Compound; Symmetry; System; Functional; Remark; Defect formation enthalpy ΔHf [eV]
cubic Rh-Ni compound Rh7Ni; Fm-3m, No. 225; neutral vacancy on the Ni sublattice, Ni-rich limit, 32-atom supercell; PBEsol; -; 1.88
triclinic La-Pd-Al compound LaPdAl11; P-1, No. 2; neutral vacancy on the Al sublattice (next to 10 Al), 26-atom host supercell, chemical potentials taken from the elemental phases; r2SCAN; -; 0.32
tetragonal yttrium tin telluride Y5SnTe4; I4/m, No. 87; neutral antisite Y on the Te sublattice, 30-atom host supercell, chemical potentials taken from the elemental phases; r2SCAN; -; 5.73
KCuH2; C2/m; neutral K vacancy, 32-atom cell, from the pure elements; PET-OMat-S+D3(BJ) (machine-learned potential); -; 1.74
monoclinic CdZn3S3Te; Cm, No. 8; neutral Cd self-interstitial, 32-atom host supercell, chemical potentials taken from the elemental phases; HSE06; doubtful: it includes the strain energy of another functional's geometry; 2.90
orthorhombic HfSnS2Te2; Imma, No. 74; neutral antisite Sn on the Hf sublattice, 24-atom host supercell, chemical potentials taken from the elemental phases; PBEsol; -; 2.80
trigonal Zr-Rh-Zn compound ZrRh3Zn2; P-3m1, No. 164; neutral vacancy on the Zn sublattice (site 1 of 3), 36-atom host supercell, chemical potentials taken from the elemental phases; PBEsol; -; 2.73
monoclinic silver gold gallium fluoride Ag2AuGaF6; C2/m, No. 12; neutral vacancy on the F sublattice (2-fold site), 30-atom host supercell, chemical potentials taken from the elemental phases; r2SCAN; -; 4.06
monoclinic Ni-Al compound Ni3Al8; C2/m, No. 12; neutral vacancy on the Ni sublattice (next to 12 Al), Al-rich limit, 33-atom supercell; HSE06; doubtful: it includes the strain energy of another functional's geometry; 0.43
tetragonal AgCuHgGeSe4; I-4, No. 82; neutral vacancy on the Se sublattice, 32-atom host supercell, chemical potentials taken from the elemental phases; PET-OMAD-S (machine-learned potential); -; 1.50
monoclinic Cd4Zn4Se7Te; Pm, No. 6; neutral antisite Te on the Cd sublattice (site 2 of 4), 32-atom host supercell, chemical potentials taken from the elemental phases; PET-OMat-S (machine-learned potential); -; 2.61
rhombohedral Rb3NbSe3Te; R3m, No. 160; neutral Nb self-interstitial, 32-atom host supercell, chemical potentials taken from the elemental phases; PET-OMat-S (machine-learned potential); -; 2.24
trigonal hafnium zirconium palladium antimonide Hf3Zr3PdSb2; P31m, No. 157; neutral vacancy on the Hf sublattice, 27-atom host supercell, chemical potentials taken from the elemental phases; PET-OMAD-S (machine-learned potential); -; 2.15
Ca3GeN3; R-3; neutral N vacancy, 28-atom cell, from the pure elements; MACE-MPA-0 (machine-learned potential); -; 1.82
trigonal Mo3S5Se; P3m1, No. 156; neutral antisite S on the Se sublattice, 36-atom host supercell, chemical potentials taken from the elemental phases; rVV10; -; -0.65
Ba2Mg4GaSn3; P-4m2; neutral Ba interstitial, 30-atom cell, from the pure elements; r2SCAN+SOC; doubtful: it includes the strain energy of another functional's geometry; 1.73
TiCo6Al5; Cmmm; neutral Co vacancy (next to 6 Al and 2 Ti), 36-atom cell, from the pure elements; MACE-MPA-0 (machine-learned potential); -; 1.32
Hf2ZrGeO8; I-42m; neutral F interstitial, 24-atom cell, from the pure elements; LDA; doubtful: it includes the strain energy of another functional's geometry; 0.36
monoclinic chromium gold selenide CrAuSe4; P2/m, No. 10; neutral antisite Au on the Se sublattice (next to 2 Cr and 1 Se), 24-atom host supercell, chemical potentials taken from the elemental phases; r2SCAN; -; 1.35
tetragonal V-Pd compound V7Pd; I4/mmm, No. 139; neutral vacancy on the vanadium sublattice (next to 2 Pd and 12 V), V-rich limit, 32-atom supercell; PET-MAD-S 1.6 (machine-learned potential); -; 2.46
Y5Ni2Te; Fmmm; neutral O interstitial, 32-atom cell, from the pure elements; OFR2; doubtful: it includes the strain energy of another functional's geometry; -5.18
cubic Nb-Mo-Sn compound Nb6MoSn; Pm-3, No. 200; neutral vacancy on the Nb sublattice, 32-atom host supercell, chemical potentials taken from the elemental phases; BEEF-vdW; doubtful: it includes the strain energy of another functional's geometry; 3.05
tetragonal ytterbium tin germanide Yb2SnGe2; P4/mbm, No. 127; neutral antisite Ge on the Sn sublattice, 30-atom host supercell, chemical potentials taken from the elemental phases; HSE06; doubtful: it includes the strain energy of another functional's geometry; 0.36
monoclinic NbWS2Se2; Cm, No. 8; neutral vacancy on the S sublattice (site 4 of 4), 24-atom host supercell, chemical potentials taken from the elemental phases; r2SCAN+D3(BJ); -; 3.90